- C22H24Cl2Cu2F2N4O12 (No. 2): r2SCAN+rVV10 formation energy -0.24 eV per atom
- V4Ni2N (Fd-3m): DFT-r2SCAN formation energy -0.62 eV per atom
- sarabauite CaSb10O10S6: DFT-r2SCAN formation energy -1.17 eV per atom
- Ba2SrNp3N8 (No. 160): DFT-r2SCAN formation energy -1.18 eV per atom